DFT results

[HSE] Ru2Cu7Al3 (P3m1), neutral point defect V_Cu (next to 3 Al and 8 Cu), 36-atom cell, from the pure elements (remark: doubtful: it includes the strain energy of another functional's geometry): E_form = 0.24 eV